Crystal; System; Method; WF [eV]
PdNb₂S₆; two-dimensional crystal; DFT-PBE; 5.6
HfTaTe4; sheet, +3% biaxial strain in its plane; vdW-DF2; 4.7
FeBr2; sheet, +4% biaxial strain in its plane; DFT-PBEsol; 5.3
SbVSe4; sheet, -0.8% uniaxial strain in its plane, at right angles to a shortest lattice vector; DFT-PBEsol; 5.2